Simulation summary

[PBE+D3(BJ)] KNbCl6 (P21), Hf substituting for Nb, 1 in 4: calculated largest gap near E_F = 1.978 eV, calculated E_gap (HOMO-LUMO) = 0.000 eV
[HSE06@PBE] PbSiC2 (#115), Ge dopant on a Si site, on 1 of 8 sublattice sites: calculated largest gap near E_F = 1.669 eV, calculated E_gap (HOMO-LUMO) = 1.669 eV
[HSE06@PBE] InGaO3 (#194), N dopant on an O site (3-fold site), on 1 of 18 sublattice sites: calculated largest gap near E_F = 2.617 eV, calculated E_gap (HOMO-LUMO) = 2.617 eV, total spin moment m_s of the cell = 1 μ_B, largest atomic spin magnetic moment = 0.301 μ_B; vs observed: undoped InGaO3 (β-Ga2O3 type, C2/m): band gap = 3.3 eV (approximate)
[PBE+D3(BJ)] SbSI (Pnma), neutral Li interstitial, 24-atom cell: calculated largest gap near E_F = 1.539 eV, calculated E_gap (HOMO-LUMO) = 0.000 eV; vs observed: undoped SbSI (paraelectric, Pnma): optical gap = 1.95 eV (300 K, optical absorption edge)
[optB86b-vdW] YTaO4 (#4): calculated largest gap near E_F = 3.121 eV, calculated E_gap (HOMO-LUMO) = 3.121 eV; vs observed: YTaO4 (phase not stated): optical gap = 5.1 eV (undoped, absorption and luminescence spectra)
[GGA-PBEsol] Y2TeO6 (R-3), neutral Y vacancy, 36-atom cell: calculated largest gap near E_F = 2.524 eV, calculated E_gap (HOMO-LUMO) = 0.196 eV
[HSE06@PBE] ordered Mg0.5Zn0.5GeO3 (#146): calculated largest gap near E_F = 4.529 eV, calculated E_gap (HOMO-LUMO) = 4.529 eV
[HSE] TiGeO4 (#65): calculated largest gap near E_F = 2.913 eV, calculated E_gap (HOMO-LUMO) = 2.913 eV